Calculated properties

Compound  Space group  Case  Functional  Average DOS within approximately ±0.4 eV of the Fermi level [states/eV per atom]
ZrAu6Ag  C2/m  -  optPBE-vdW  0.402
In₁₂ScSr₃  P4/mmm, No. 123  V(In)⁰ defect (site 5 of 5), 32-atom host supercell  r²SCAN+D3(BJ)-ATM  0.488